At the DFT-PBE level, NbPtSSe3 (P3m1) (remark: doubtful: it includes the strain energy of another functional's geometry) shows a formation energy per atom of -0.60 eV per atom.